NiSiAs (F-43m); MACE-MPA-0 (machine-learned potential); lowest Γ-point phonon frequency excluding acoustic modes (imaginary reported as negative): 151.9 cm⁻¹